DFT results

* amorphous SiO2 with 4.1 OH per nm², reaction C10H23Si* + H2O → C10H24OSi + H* at a full inhibitor layer of (dimethylamino)dimethyl(octyl)silane (bound by SiMe2(nOct)(NMe2) + H* → SiC10H23* + C2H7N; 2.8 per nm²), 1.45 nm² cell: r2SCAN+rVV10 (remark: one patch of a glass that a learned potential made; the reference surface relaxed to a lower form; the slab has a lower form) Bader charge on the reacting Si atom in the transition state 3.01 e, Bader charge on the reacting H atom in the transition state 0.67 e
* amorphous HfO2 surface with an OH density of 6.7 nm⁻², inhibitor layer of (dimethylamino)dimethyl(3,3,3-trifluoropropyl)silane (bound by SiMe2(C2H4CF3)(NMe2) + H* → SiC5H10F3* + C2H7N), A = 1.19 nm² per cell: r2SCAN+rVV10 (remark: this method missed its lab check on layers' densities and losses; one patch of a glass that a learned potential made) saturated surface coverage, with filling stopped when sites run out or the energy gain per further molecule is more than 0.5 eV below that of the first 1.7 molecules per nm²
* pristine W(110), MoO2Cl2 adsorbed on a full inhibitor layer of ethanol (bound by EtOH → C2H5O* + ½ H2; 6.7 per nm²), less one molecule per cell,, A = 1.48 nm² per cell: r2SCAN+rVV10 (remark: it binds more strongly between the inhibitors; the adsorbed precursor is ionized, so this holds only at about one per cell; the reference layer relaxed to a lower form) shortest O–H distance between the molecule and an inhibitor (O in the molecule, H in the inhibitor) 2.46 Å, Mo height of the precursor above the pristine layer's top heavy atom 2.1 Å, net charge of the adsorbed molecule by Bader charge analysis -0.57 e
* pristine Cu(111), bis(1-dimethylamino-2-propoxo)copper adsorbed, A = 1.48 nm² per cell: r2SCAN+rVV10 (remark: a lower, reacted state exists) adsorption-induced change in cell dipole moment, positive with the positive end outward 1.17 e Å, change in work function upon adsorption -1.43 eV, ΔE_ZPE of adsorption -0.06 eV, ΔS_ads^harm at 250 °C, 1 bar -202 J/(mol K)
* bare (100) face of TiN, bis(N,N'-diisopropylacetamidinato)cobalt adsorbed, A = 1.78 nm² per cell: r2SCAN+rVV10 (remark: the adsorbed molecule has a nearly broken bond) shortest adsorbate–surface Co–N distance (Co of the adsorbate, N of the surface) 1.92 Å, shortest adsorbate–surface N–Ti distance (N of the adsorbate, Ti of the surface) 2.19 Å, maximum Co-N bond strain in the molecule on adsorption 33 %, net charge of the adsorbed molecule by Bader charge analysis -0.57 e
* pristine Ru(0001), reaction RuO4 → RuO3* + O* at a full inhibitor layer of 1-octanethiol (bound by OctSH → C8H17S* + ½ H2; 5.7 per nm²), less one molecule per cell,, lateral cell area 1.57 nm², under 10 Pa of gas: transition-state theory on optB88-vdW//r2SCAN+rVV10 (remark: not checked against measurements; from a constrained structure, not a true saddle; its electronic state is in doubt; the product can fall back, so it assumes a further step that takes 1 s; the reference layer relaxed to a lower form; with estimated vibrations) log10(net TOF / s⁻¹) at 150 °C, without competing reactions 2.4, log10(net TOF / s⁻¹) at 250 °C, without competing reactions 2.0, log10(net TOF / s⁻¹) at 350 °C, without competing reactions 1.8
* amorphous WO3 with 4.1 OH per nm² (a model of tungsten's native oxide), carrying the product of O-H* + RuCp2 → O-Ru(C5H5)* + CpH, reaction Ru(C5H5)* + H2 → RuH(C5H5)* + H* (with that H on an atom that held the fragment), A = 1.46 nm² per cell: r2SCAN+rVV10 (remark: one patch of a glass that a learned potential made; the path was followed in a higher electronic state; the precursor's own reaction is doubtful) H-O distance of the bond formed in the reaction, in the product geometry 0.98 Å, Ru-H distance of the bond formed in the reaction, in the product geometry 1.60 Å
* NH2/NH-terminated amorphous Si3N4 (4.3 NH2/nm², 4.3 NH/nm²), reaction N-H* + Hf(NMe2)4 → N-Hf(NMe2)3* + HNMe2 (Hf(NMe2)4 = tetrakis(dimethylamido)hafnium) at a full inhibitor layer of 1,2-ethanedithiol (bound by ethanedithiol + NH2* → C2H5S2* + NH3; 3.4 per nm²), less one molecule per cell,, lateral cell area 1.16 nm², under 10 Pa of gas: transition-state theory on rev-vdW-DF2//r2SCAN+rVV10 (remark: not checked against measurements; its edge-sharing tetrahedra may be unusually reactive; one patch of a glass that a learned potential made; the reference layer relaxed to a lower form; the slab has a lower form; with estimated vibrations) log10 of the rate constant from the adsorbed state in s⁻¹ at 250 °C -10.2